1. orthorhombic HfTi2GeO8 (space group #65): HSE03 calculated bandgap energy 3.22 eV
2. Cd2Hg2Se2STe (space group Pm): DFT (LDA) ΔH_f -0.34 eV per atom
3. Ir2Pt (space group Immm): PET-OMAD-S (machine-learned potential) atomic volume 14.3 Å3/atom
4. Ta2NbRh9 (space group P-3m1): DFT-HSE06 density of states within about 0.4 eV of the Fermi energy 0.372 states/eV per atom, Voigt–Reuss–Hill shear modulus 174.9 GPa, Hill-averaged Young's modulus 438.1 GPa, C11 552.5 GPa, C12 180.5 GPa, C13 153.2 GPa
5. orthorhombic Si2CN4 (space group #41), (001) biaxial strain, ε = +1%: r2SCAN+D4 (remark: without LO-TO splitting) highest-frequency Γ mode without LO–TO splitting 2307 cm^-1
6. rhombohedral CsAuBr6 (space group #148): r2SCAN+D3(BJ)-ATM (remark: doubtful) harmonic mean of the directional hole effective masses 1.872 m0
7. orthorhombic InBAl3Sb5 (space group #44): DFT-HSE06 calculated lowest direct band-gap energy E_dir 0.585 eV
8. hexagonal NbIrZn (space group #189): DFT (LDA) (remark: doubtful: it includes the strain energy of another functional's geometry) ΔH_f -0.40 eV per atom
9. Zn3WN4 (space group I-42m), -2% biaxial strain in the (100) plane: DFT-PBEsol total energy per atom referenced to zero strain 6.733 meV atom⁻¹, mean biaxial stress (tension positive) -4.009 GPa
10. trigonal Cu2Ga3 (space group #164), ε_[0001] = +1.5%, uniaxial: DFT-HSE06 minimum optical phonon frequency ω_min at the Γ point (imaginary modes negative) 84.95 cm^-1
11. rhombohedral Ca3Sb2S4Te2 (space group #166): MACE-MPA-0+D3(BJ) (machine-learned potential) C44 30.04 GPa, ν (Hill average) 0.252
12. hexagonal TaNiGe (space group #187): MACE-MPA-0 (machine-learned potential) minimum optical phonon frequency ω_min at the Γ point (imaginary modes negative) 94.93 cm^-1